First-principles data

RbBe₂F₅ (rubidium beryllium fluoride) (P31m) by DFT (r2SCAN) → ΔH_f -3.4 eV/atom